Cs2KCrO3 (space group P213) by PBE+U => formation energy from the elements -1.7 eV per atom
PbSnSbCl (space group Amm2) by PBEsol => formation energy from the elements -0.3 eV per atom